gaseous Ga(NH2)3, name: triamidogallium | G0W0@ωB97X-D3(BJ)//ωB97X-D3(BJ) (remark: not checked against measurements) | E$_B$ of occupied level 8 (numbered from the HOMO, degenerate levels grouped): 25.8 eV | E$_B$ of occupied level 9 (numbered from the HOMO, degenerate levels grouped): 26.6 eV | E$_B$ of occupied level 10 (numbered from the HOMO, degenerate levels grouped): 26.7 eV
gaseous ZnMe(OSiMe3), name: methyl(trimethylsiloxo)zinc | G0W0@ωB97X-D3(BJ)//ωB97X-D3(BJ) (remark: not checked against measurements) | E$_B$ of occupied level 8 (numbered from the HOMO, degenerate levels grouped): 14.2 eV | E$_B$ of occupied level 9 (numbered from the HOMO, degenerate levels grouped): 14.3 eV | E$_B$ of occupied level 10 (numbered from the HOMO, degenerate levels grouped): 15.3 eV | E$_B$ of occupied level 11 (numbered from the HOMO, degenerate levels grouped): 17.2 eV | E$_B$ of occupied level 12 (numbered from the HOMO, degenerate levels grouped): 17.5 eV | E$_B$ of occupied level 13 (numbered from the HOMO, degenerate levels grouped): 21.8 eV